At the PBEsol level, a neutral Na vacancy in cubic Au2Na [Fd-3m] (24-atom supercell, Na-rich conditions) shows a defect formation energy of 1.51 eV.